First-principles data

Calculations on the vacancy-In pair (VTa–InTa) in θ-tantalum mononitride [P-6m2] (in the lowest form on its migration path) with DFT (r2SCAN) (remark: a rival form or path lies close; not checked against measurements) yield a defect relaxation volume of 0.3 Å^3. Calculations on interstitial Li in zinc-blende GaAs [F-43m] (in the lowest form on its migration path) with DFT (PBEsol) (remark: a rival form or path lies close; the same calculation in r2SCAN missed its lab check) yield an Ω_rel for q = +1 with EF at the valence-band maximum of 9.6 Å^3 and a V_rel (q = +1, EF = CBM) of 26.7 Å^3. Calculations on the F-P pair (F_i–P_Si) in zinc-blende SiGe (an ordered alloy, in its lowest form at each charge) with DFT (r2SCAN) (remark: not checked against measurements) yield an Ω_rel at q = 0 of 5.0 Å^3, a biaxial strain coefficient of the defect formation energy ((001) plane, tensile positive), lowest value over all orientations, charge state 0 of -35 meV/%, a maximum dE_f/dε over defect orientations for biaxial tensile strain in the (001) plane, charge state 0 of -33 meV/%, a dE_f/dε for uniaxial stress ∥ [110] (ε > 0 in tension, q = 0, min. over orientations) of -28 meV/% and a dE_f/dε for uniaxial stress ∥ [110] (ε > 0 in tension, q = 0, max. over orientations) of -5 meV/%. Calculations on a Re substitutional (ReTi) in hcp titanium with DFT (PBEsol) (remark: this method missed its lab check) yield a defect relaxation volume of -3.8 Å^3, a biaxial strain coefficient of the formation energy, (001) plane, tensile strain positive of 15 meV/%, a strain sensitivity of the defect formation energy under [100] uniaxial tensile stress, signed minimum over orientations of -104 meV/% and a strain derivative of the defect formation energy for uniaxial stress along [100] (tensile strain positive), maximum over defect orientations of 59 meV/%. With DFT (r2SCAN), we obtain for Tc on Al's site in wurtzite AlN [P63mc] (in its lowest form at each charge) (remark: not checked against measurements) an Ω_rel for q = +2 with EF at the valence-band maximum of 5.0 Å^3, a V_rel (q = +2, EF = CBM) of 18.5 Å^3, a formation energy shift per percent of tensile biaxial (001) strain, q = +2, at EF = EV of 54 meV/% and a rate of change of formation energy with axial tensile strain, stress applied along [100] only, charge +2, electron chemical potential at the valence band maximum of 19 meV/%. Calculations on the vacancy-Zn pair (VLa–ZnLa) in hexagonal lanthanum(III) oxide (in the lowest form on its migration path) with DFT (PBEsol) (remark: the pair may not be bound; a rival form or path lies close; not checked against measurements) yield an Ω_rel for q = -4 with EF at the valence-band maximum of 3.6 Å^3 and a V_rel (q = -4, EF = CBM) of 2.3 Å^3. With DFT (PBEsol), we obtain for a Be substitutional (BeNi) in fcc nickel (remark: the same calculation in RPBE missed its lab check) a defect relaxation volume of -2.7 Å^3, a biaxial strain coefficient of the formation energy, (111) plane, tensile strain positive of 53 meV/% and a strain derivative of the defect formation energy under uniaxial tension along [100] of 10 meV/%. With DFT (PBEsol), we obtain for a Cr substitutional (CrIr) in fcc iridium [Fm-3m] (remark: this method missed its lab check) a defect relaxation volume of -2.6 Å^3, a biaxial strain coefficient of the formation energy, (111) plane, tensile strain positive of 93 meV/% and a strain derivative of the defect formation energy under uniaxial tension along [100] of 27 meV/%. With DFT (r2SCAN), we obtain for the P-O pair (PC–OC) in 4H-carborundum (in its lowest form at each charge) (remark: not checked against measurements) an Ω_rel for q = +1 with EF at the valence-band maximum of 13.4 Å^3, a V_rel (q = +1, EF = CBM) of 13.8 Å^3, a formation energy shift per percent of tensile biaxial (001) strain, q = +1, at EF = EV of -341 meV/%, a minimum ∂E_form/∂ε over orientations, uniaxial tension along [100] with lateral relaxation, charge state +1, Fermi level at Ev of -223 meV/% and a max ∂E_form/∂ε for [100] uniaxial stress, tension positive, maximum taken over orientations, charge state q = +1, εF = VBM of 10 meV/%. With DFT (r2SCAN), we obtain for Te on Si's site next to interstitial F in diamond cubic Si [Fd-3m] (in its lowest form at each charge) an Ω_rel for q = +1 with EF at the valence-band maximum of 22.3 Å^3, a V_rel (q = +1, EF = CBM) of 19.4 Å^3, a formation energy shift per percent of tensile biaxial (001) strain, q = +1, at EF = EV of -170 meV/%, a minimum ∂E_form/∂ε over orientations, uniaxial tension along [110] with lateral relaxation, charge state +1, Fermi level at Ev of -83 meV/% and a max ∂E_form/∂ε for [110] uniaxial stress, tension positive, maximum taken over orientations, charge state q = +1, εF = VBM of -77 meV/%. With DFT (r2SCAN), we obtain for the vacancy-Cl pair (VO–ClO) in hafnium orthosilicate [I4_1/amd] (in the lowest form on its migration path) (remark: a rival form or path lies close; not checked against measurements) an Ω_rel for q = +3 with EF at the valence-band maximum of 10.3 Å^3 and a V_rel (q = +3, EF = CBM) of 22.2 Å^3. With DFT (PBEsol), we obtain for the vacancy-Zr pair (VTi–ZrTi) in rock-salt titanium mononitride (in the lowest form on its migration path) (remark: not checked against measurements) a defect relaxation volume of 2.6 Å^3.